crystal & system & method & remark & QCC C_Q for Zn-67 [MHz] & asymmetry η$_{Q}$ of the quadrupole coupling tensor \\
\hline
InGaZnO$_{4}$ quenched into the amorphous state at 3 K ps⁻¹ & Zn atom (bonded to 4 O; to 5 O without the defect; 3.41 Å from the defect) at interstitial H (charge -1; as a hydroxyl; nearest metals Ga at 2.4 Å, Ga at 2.4 Å, Zn at 2.5 Å, In at 3.1 Å and In at 3.2 Å) & DFT-r2SCAN & such values missed their lab check; a learned potential made the glass; metals trap two of the electrons, and in HSE06 such forms are almost never as stable as charge +1; includes a lasting rearrangement of the glass & 23.5 & 0.66 \\